Calculated properties

LAK on r2SCAN geometries run on InGaZnO4 in the amorphous state, Ga atom (bonded to 4 O; 3.66 Å from the defect) at interstitial H (charge -1; as H on metal; nearest metals Ga at 1.9 Å, In at 1.9 Å, Ga at 3.2 Å, Ga at 3.2 Å and Ga at 3.4 Å) (remark: such values missed their lab check; a learned potential made the glass; usually not the lowest form at this charge; includes a lasting rearrangement of the glass) finished: C_Q (e²qQ/h) of ⁷¹Ga = -14.1 MHz